| crystal | system | theory | remark | result |
|---|---|---|---|---|
| V_Ga near the interface of SiO₂ on the polar faces of GaN | 6.0 Å into the GaN from interface 1, the Ga face, (0001), of GaN against SiO2, at a site bonded to 4 N | HSE06 | one site in one model; a metastable level; the defect moves or rebonds away from this site; not converged with the cell's size; an unsure charge correction; this method missed its lab check | ε_vert(+3→+2) − E_VBM(GaN) 2.39 eV; relaxation energy after the vertical transition from charge +3 to +2 1.17 eV; ε_vert(+2→+3) − E_VBM(GaN) -0.29 eV; relaxation energy after the vertical transition from charge +2 to +3 1.52 eV; configuration coordinate displacement ΔQ for the +3/+2 transition 8.9 amu^½ Å |
| V_N near the Si₃N₄/GaN(11̄00) interface | 6.3 Å into the GaN from interface 2, at a site bonded to 4 Ga | HSE06 | one site in one model; this method missed its lab check | ε_vert(+1→0) − E_VBM(GaN) 3.70 eV; relaxation energy after the vertical transition from charge +1 to 0 0.68 eV; ε_vert(0→+1) − E_VBM(GaN) 2.21 eV; relaxation energy after the vertical transition from charge 0 to +1 0.81 eV; configuration coordinate displacement ΔQ for the +1/0 transition 3.2 amu^½ Å |
| V_Al near the interface of coherently strained Al₀.₅Ga₀.₅N on GaN(0001) | 1.6 Å into the Al0.5Ga0.5N from interface 1, the Ga face, (0001), of GaN against Al0.5Ga0.5N, at a site bonded to 4 N | HSE06 | one site in one model; a metastable level; the defect moves or rebonds away from this site; this method missed its lab check; includes rebonding | ε_vert(+3→+2) − E_VBM(GaN) 2.06 eV; relaxation energy after the vertical transition from charge +3 to +2 1.03 eV; ε_vert(+2→+3) − E_VBM(GaN) -0.12 eV; relaxation energy after the vertical transition from charge +2 to +3 1.15 eV; configuration coordinate displacement ΔQ for the +3/+2 transition 4.1 amu^½ Å |
| V_N near the Al₂SiO₅/GaN(0001) interface | 3.5 Å into the GaN from interface 2, the N face, (000-1), of GaN against Al2SiO5, at a site bonded to 4 Ga | HSE06 | one site in one model; a metastable level; not converged with the cell's size; an unsure charge correction; this method missed its lab check; includes rebonding | ε_vert(+3→+2) − E_VBM(GaN) 2.31 eV; relaxation energy after the vertical transition from charge +3 to +2 0.90 eV; ε_vert(+2→+3) − E_VBM(GaN) 0.18 eV; relaxation energy after the vertical transition from charge +2 to +3 1.23 eV; configuration coordinate displacement ΔQ for the +3/+2 transition 6.5 amu^½ Å |
| near-interface V_Ga, fully strained (pseudomorphic) Al₀.₂₅Ga₀.₇₅N on GaN(0001) | 1.6 Å into the Al0.25Ga0.75N from interface 1, the Ga face, (0001), of GaN against Al0.25Ga0.75N, at a site bonded to 4 N | HSE06 | one site in one model; this method missed its lab check | ε_vert(0→-1) − E_VBM(GaN) 1.98 eV; relaxation energy after the vertical transition from charge 0 to -1 0.60 eV; ε_vert(-1→0) − E_VBM(GaN) 0.86 eV; relaxation energy after the vertical transition from charge -1 to 0 0.52 eV; configuration coordinate displacement ΔQ for the 0/-1 transition 1.9 amu^½ Å |